Calculated properties

With MACE-MPA-0+D3(BJ) (machine-learned potential), we obtain for scandium oxysulfide (space group P-3m1) ((0001) in-plane biaxial strain of -1.5%) an energy relative to the unstrained structure of 5.056 meV/atom and an average in-plane stress (σxx + σyy)/2 (tensile > 0) of -4.100 GPa. Calculations on MgZnCd2Te4 (space group Cm) (+3% biaxial strain in the (010) plane) with DFT-LDA yield an energy relative to the unstrained structure of 13.41 meV/atom and an average in-plane stress (σxx + σyy)/2 (tensile > 0) of 2.320 GPa. With r2SCAN meta-GGA, we obtain for SnSi4Ge2C (space group Cm) (-1.5% biaxial strain in the (001) plane) (remark: doubtful) an energy relative to the unstrained structure of 4.334 meV/atom. Calculations on MgO2 (space group Pa-3) (+3% uniaxial strain along [001]) with r2SCAN meta-GGA yield an energy relative to the unstrained structure of 5.692 meV/atom and a σ (uniaxial, tension positive) of 6.285 GPa.